Computed values

When a shorted capacitor of polar (Pca21) Hf0.5Zr0.5O2 (001) between Ti-ended TiN(111) electrodes (8 cation planes thick, ordered alloy, rock-salt TiN strained to fit the film, abrupt single-domain model, polarization counted from cubic fluorite, with Nb in place of the metal of the electrode's first plane at its top interface, polarized toward the top interface, at the interface that the polarization points away from) is calculated with r2SCAN+rVV10 (remark: not checked against measurements), the N_contacts/A for Hf(film)–Ti(electrode) is 13.9 per nm², the minimum d(Hf–Ti) across the interface (film Hf, electrode Ti) is 2.96 Å and the mean contact distance d(Hf_film–Ti_electrode) is 3.48 Å.